First-principles data

formula & symmetry & system & method & remark & result \\
\hline
tetragonal perovskite BaTiO$_{3}$ & - & $\mathrm{Ca_{Ti}}$, using elemental reference phases for the atomic chemical potentials & r²SCAN with HSE06 band edges & the perfect host is probably unstable at 0 K; not checked against measurements & defect formation energy at mid-gap 3.63 eV; thermodynamically stable charge state at E$_{F}$ = E$_{VBM}$ + E$_{g}$/2 -2 e \\
zircon (ZrSiO$_{4}$) & - & $\mathrm{Mn_{Si}}$, using elemental reference phases for the atomic chemical potentials & DFT-HSE06 & a hybrid suits this metal reservoir poorly; not checked against measurements & defect formation energy at mid-gap 4.41 eV; thermodynamically stable charge state at E$_{F}$ = E$_{VBM}$ + E$_{g}$/2 -1 e; formation energy in the +2 charge state with the Fermi level at the valence band maximum 2.80 eV; formation energy in the +1 charge state with the Fermi level at the valence band maximum 2.94 eV; formation energy in the 0 charge state with the Fermi level at the valence band maximum 4.72 eV; formation energy in the -1 charge state with the Fermi level at the valence band maximum 7.64 eV \\
GaAl$_{3}$P$_{4}$ & P$\bar{4}$3m, #215 & $\mathrm{I_{P}}$, chemically ordered alloy, elemental reservoirs (Δμ$_{i}$ = 0 for all species) & DFT-HSE06 & not checked against measurements & defect formation energy at mid-gap 1.98 eV; thermodynamically stable charge state at E$_{F}$ = E$_{VBM}$ + E$_{g}$/2 2 e; formation energy in the +2 charge state with the Fermi level at the valence band maximum -0.32 eV; formation energy in the 0 charge state with the Fermi level at the valence band maximum 3.32 eV \\
rock-salt PbSe & Fm-3m & interstitial Zn, with the pure elements as reservoirs & rev-vdW-DF2 with HSE06 band edges & a lower state may be missing; not checked against measurements & defect formation energy at mid-gap 0.63 eV; thermodynamically stable charge state at E$_{F}$ = E$_{VBM}$ + E$_{g}$/2 2 e \\
Ga3AlP4 & P-43m & Zn on Ga's site, an ordered alloy, with the pure elements as reservoirs & rev-vdW-DF2 with HSE06 band edges & not checked against measurements & defect formation energy at mid-gap 0.33 eV; thermodynamically stable charge state at E$_{F}$ = E$_{VBM}$ + E$_{g}$/2 -1 e \\
ferroelectric LiTaO$_{3}$ & R3c, #161 & $\mathrm{As_{i}}$, under the most favourable growth conditions for the dopant, Δμ_As = 0 eV relative to the elemental phase & r²SCAN with HSE06 band edges & a lower state may be missing; an unsure finite-size correction; the guest may have taken a host atom's site; not checked against measurements & defect formation energy at mid-gap 1.10 eV \\
BiSbTe$_{3}$ & P2/m, #10 & $\mathrm{Er_{Bi}}$, chemically ordered alloy, elemental reservoirs (Δμ$_{i}$ = 0 for all species) & r²SCAN+rVV10 with HSE06 band edges & an unsure finite-size correction; the guest's 4f shell is frozen; not checked against measurements & defect formation energy at mid-gap -3.19 eV; thermodynamically stable charge state at E$_{F}$ = E$_{VBM}$ + E$_{g}$/2 0.00 e \\
Ga7AlAs8 & F-43m & Ge on Ga's site, an ordered alloy, on the 4a site with 4 As neighbours at a mean 2.46 Å, with the pure elements as reservoirs & DFT-HSE06 & not checked against measurements & defect formation energy at mid-gap 1.07 eV; thermodynamically stable charge state at E$_{F}$ = E$_{VBM}$ + E$_{g}$/2 1 e; formation energy in the +1 charge state with the Fermi level at the valence band maximum 0.33 eV \\
GaAl$_{7}$N$_{8}$ & Cm, #8 & $\mathrm{Ar_{i}}$, chemically ordered alloy, elemental reservoirs (Δμ$_{i}$ = 0 for all species) & DFT-HSE06 & a lower state may be missing; not checked against measurements & defect formation energy at mid-gap 9.78 eV; thermodynamically stable charge state at E$_{F}$ = E$_{VBM}$ + E$_{g}$/2 0.00 e; formation energy in the +4 charge state with the Fermi level at the valence band maximum 6.43 eV; formation energy in the +2 charge state with the Fermi level at the valence band maximum 7.38 eV; formation energy in the +1 charge state with the Fermi level at the valence band maximum 8.57 eV; formation energy in the 0 charge state with the Fermi level at the valence band maximum 9.78 eV \\
rhombohedral YOF & R$\bar{3}$m, #166 & $\mathrm{Pt_{i}}$, using elemental reference phases for the atomic chemical potentials & r²SCAN with HSE06 band edges & a lower state may be missing; not checked against measurements & defect formation energy at mid-gap 5.78 eV; thermodynamically stable charge state at E$_{F}$ = E$_{VBM}$ + E$_{g}$/2 0.00 e \\
Zn$_{4}$SeS$_{3}$ & P$\bar{4}$3m, #215 & $\mathrm{K_{i}}$, chemically ordered alloy, elemental reservoirs (Δμ$_{i}$ = 0 for all species) & DFT-HSE06 & a lower state may be missing; not checked against measurements & defect formation energy at mid-gap 2.14 eV; thermodynamically stable charge state at E$_{F}$ = E$_{VBM}$ + E$_{g}$/2 1 e; formation energy in the +1 charge state with the Fermi level at the valence band maximum 0.63 eV \\
GaAlSb$_{2}$ & P$\bar{4}$m2, #115 & $\mathrm{Pt_{Ga}}$, chemically ordered alloy, elemental reservoirs (Δμ$_{i}$ = 0 for all species) & DFT-HSE06 & a hybrid suits this metal reservoir poorly; not checked against measurements & defect formation energy at mid-gap 1.31 eV; thermodynamically stable charge state at E$_{F}$ = E$_{VBM}$ + E$_{g}$/2 -1 e; formation energy in the -1 charge state with the Fermi level at the valence band maximum 1.85 eV; formation energy in the -2 charge state with the Fermi level at the valence band maximum 2.76 eV \\
YAl$_{3}$N$_{4}$ & Cm, #8 & $\mathrm{Sc_{Y}}$, chemically ordered alloy, elemental reservoirs (Δμ$_{i}$ = 0 for all species) & DFT-HSE06 & a hybrid suits this metal reservoir poorly; not checked against measurements & defect formation energy at mid-gap -1.40 eV; thermodynamically stable charge state at E$_{F}$ = E$_{VBM}$ + E$_{g}$/2 0.00 e; formation energy in the 0 charge state with the Fermi level at the valence band maximum -1.40 eV \\
monoclinic As$_{2}$Se$_{3}$ & P2$_{1}$/c, #14 & $\mathrm{Ar_{i}}$, using elemental reference phases for the atomic chemical potentials & rev-vdW-DF2 with HSE06 band edges & a lower state may be missing; not converged with the cell's size; not checked against measurements & defect formation energy at mid-gap 1.60 eV; thermodynamically stable charge state at E$_{F}$ = E$_{VBM}$ + E$_{g}$/2 0.00 e \\